OFR2 gives Ag2Cu3Al3 [R32] (remark: doubtful: it includes the strain energy of another functional's geometry) an enthalpy of formation of 0.0 eV/atom.

r2SCAN predicts that CaSn3O4 [P-62c] has an enthalpy of formation of -1.8 eV/atom.

LDA gives Ca2CdO3 [Immm] (remark: doubtful: it includes the strain energy of another functional's geometry) an enthalpy of formation of -2.8 eV/atom.

r2SCAN gives HfZnNiAl [P63mc] an enthalpy of formation of -0.5 eV/atom.

mBEEF gives Sc4Ga2CN [P-3m1] an enthalpy of formation of -1.0 eV/atom.

r2SCAN predicts that Ba2BiTaO6 [R-3] has an enthalpy of formation of -2.8 eV/atom.

HSE06 gives Sc2Pb [P63/mmc] an enthalpy of formation of -0.4 eV/atom.

LDA gives TiAl [Cm] (remark: doubtful: it includes the strain energy of another functional's geometry) an enthalpy of formation of -0.3 eV/atom. In the lab, TiAl (δ) shows a formation enthalpy of -73.9 kJ/mol.

MS-PBEl gives TiNbTaN3 [Cm] (remark: doubtful: it includes the strain energy of another functional's geometry) an enthalpy of formation of -1.1 eV/atom.

PBEsol predicts that Ta4Al [I4/m] has an enthalpy of formation of 0.0 eV/atom. When Ta4Al (phase not stated) is measured, the formation enthalpy is -43.5 kJ/mol (298 K, Knudsen effusion mass spectrometry).

mBEEF predicts that chalcopyrite lithium gallium selenide has an enthalpy of formation of -1.0 eV/atom.

HSE06 gives La2AsN [P4/mmm] an enthalpy of formation of -1.2 eV/atom.

MACE-MPA-0 (machine-learned potential) gives BaLuO6I [P312] an enthalpy of formation of -2.2 eV/atom.

PBEsol predicts that Mg2Ga2PN [Imma] has an enthalpy of formation of -0.3 eV/atom.

LDA predicts that silver gallium sulfide (AgGaS2) [R3m] has an enthalpy of formation of -0.4 eV/atom. In the lab, AgGaS2 (I-42d) shows a formation enthalpy of -302.8 kJ/mol (298 K, EMF).

r2SCAN+SOC gives In3Sc2Os [P4/mmm] an enthalpy of formation of -0.4 eV/atom.

LDA gives TaSb4 [C2/c] (remark: doubtful: it includes the strain energy of another functional's geometry) an enthalpy of formation of 0.1 eV/atom.

LAK gives RbKBr2 [Fm-3m] an enthalpy of formation of -2.1 eV/atom.

LDA gives Sn3PbSi2 [Imm2] an enthalpy of formation of 0.2 eV/atom.

r2SCAN+SOC gives La6Tl4AlGa [C2/m] an enthalpy of formation of -0.6 eV/atom.

r2SCAN predicts that Ti2TaMo3 [P4mm] has an enthalpy of formation of -0.1 eV/atom.

PBEsol predicts that La2OCl [R-3m] has an enthalpy of formation of -2.3 eV/atom.

TM predicts that Li6AsSb [P-6m2] has an enthalpy of formation of -0.7 eV/atom.

PBEsol+D3(BJ) gives BiSF [P3m1] (remark: doubtful: it relaxed to a cell whose proportions differ from the given one's by over 8%) an enthalpy of formation of -1.3 eV/atom.

SCAN gives CdIn2SnO6 [R-3] (remark: doubtful: it includes the strain energy of another functional's geometry) an enthalpy of formation of -1.7 eV/atom.

PET-OMat-S (machine-learned potential) predicts that CrAg3S4 [P-43m] has an enthalpy of formation of -0.3 eV/atom.

mBEEF predicts that Bi2S2Se [Pnnm] (remark: doubtful: it includes the strain energy of another functional's geometry) has an enthalpy of formation of -0.3 eV/atom.

PBEsol+D3 gives KNa2P [Fm-3m] an enthalpy of formation of -0.3 eV/atom.

r2SCAN+rVV10 predicts that Cu2Ga2S5 [P-3m1] has an enthalpy of formation of -0.6 eV/atom.

r2SCAN predicts that Zr6Mn2FeRh3 [Cmmm] has an enthalpy of formation of -0.4 eV/atom.

r2SCAN gives Zn3In2O6 [R3m] an enthalpy of formation of -1.6 eV/atom.

HSE06 predicts that BaSr3Cl4F4 [I4mm] has an enthalpy of formation of -3.3 eV/atom.